DFT results

| Compound | Space group | System | Theory | Result |
|---|---|---|---|---|
| BaCd4La | F-43m | - | LAK | electronic DOS in a window of about ±0.2 eV centered on the Fermi energy 0.697 states/eV per atom |
| Hf8CN | Fm-3m | on the lattice of Ti8CN | DFT (r2SCAN) | electronic DOS in a window of about ±0.2 eV centered on the Fermi energy 0.690 states/eV per atom |
| TiVMoPt | F-43m | - | SG4 | electronic DOS in a window of about ±0.2 eV centered on the Fermi energy 1.098 states/eV per atom; average electron speed at the Fermi level 2.457 10⁵ m/s; Hill-averaged shear modulus GH 95.96 GPa; modulus of elasticity (Hill average) 252.8 GPa; second-order elastic constant C11 363.6 GPa; second-order elastic constant C12 164.6 GPa |
| TaWS3Te | P3m1 | +3% uniaxial strain along [1-100] | HSE06+D3(BJ) | electronic DOS in a window of about ±0.2 eV centered on the Fermi energy 0.340 states/eV per atom; E_strained − E_unstrained 11.25 meV atom⁻¹; applied uniaxial stress (σ > 0 for tension) 6.212 GPa |
| PtPd3Ge2Si2 | Amm2 | - | LAK | electronic DOS in a window of about ±0.2 eV centered on the Fermi energy 0.205 states/eV per atom |
| BaAuGe | P-6m2 | - | DFT (r2SCAN) | electronic DOS in a window of about ±0.2 eV centered on the Fermi energy 0.786 states/eV per atom; average electron speed at the Fermi level 3.830 10⁵ m/s |
| Mo4WRu3 | I4/mmm | - | hybrid DFT (HSE06) | electronic DOS in a window of about ±0.2 eV centered on the Fermi energy 0.968 states/eV per atom |
| AuSnSb | F-43m | - | hybrid DFT (HSE06) | electronic DOS in a window of about ±0.2 eV centered on the Fermi energy 0.288 states/eV per atom; average electron speed at the Fermi level 6.507 10⁵ m/s |
| Nb2Ti3Mn | R-3m | - | DFT (r2SCAN) | electronic DOS in a window of about ±0.2 eV centered on the Fermi energy 0.761 states/eV per atom |
| Bi3AlO | Pm-3m | - | DFT (r2SCAN) | electronic DOS in a window of about ±0.2 eV centered on the Fermi energy 0.617 states/eV per atom |
| YTi2Al4 | I4/mmm | - | hybrid DFT (HSE06) | electronic DOS in a window of about ±0.2 eV centered on the Fermi energy 0.647 states/eV per atom |
| Ru2Pt | I4/mmm | - | vdW-DF-C09 | electronic DOS in a window of about ±0.2 eV centered on the Fermi energy 0.895 states/eV per atom; average electron speed at the Fermi level 5.369 10⁵ m/s |